Computed values

We ran r2SCAN, from the optical spectrum on BaZn2Al2 (I4/mmm, no. 139) and found that its plasma energy of the free electrons is 5.38 eV. We ran r2SCAN on BN (boron nitride) (P63/mmc, no. 194) and found that its magnetic moment is 0.00 μB per atom. When Ba2CuO2F (R-3m) is calculated with r2SCAN with independent particles and HSE06's gap, where absorption reaches 1 per μm, the photon energy at which absorption reaches 1 per μm is 3.91 eV. When MgMnI4 (R-3m, no. 166) is calculated with HSE06, the calculated band gap is 3.43 eV. We ran phonons alone in r2SCAN, at 300 K on CaAg5P (P4/nmm) and found that its mean free path of electrons at 300 K in r2SCAN is 32.5 nm. We ran r2SCAN on Li5Ir2AlSi2 (R3m, no. 160) and found that its volume is 13.2 Å³ per atom. We ran r2SCAN+rVV10 on Al2SeS2 (Cc) and found that its hole mass in the heaviest direction is 4.53 mₑ, its holes' distance to the next band at their edge is 1.33 eV, its electrons' least distance to the next band, among the states near their edge is 0.34 eV and its holes' least distance to the next band, among the states near their edge is 1.04 eV. When HfNbP (Pnma, no. 62) is calculated with r2SCAN, the share of sunlight that a flat surface absorbs is 44 %, the plasmonic quality −ε1/ε2 at 633 nm is 0.00, the reflectance at 633 nm is 54 %, the transmittance of daylight through a film 10 nm thick is 19 % and the contrast of the reflectance between polarisations at 633 nm is 5 points.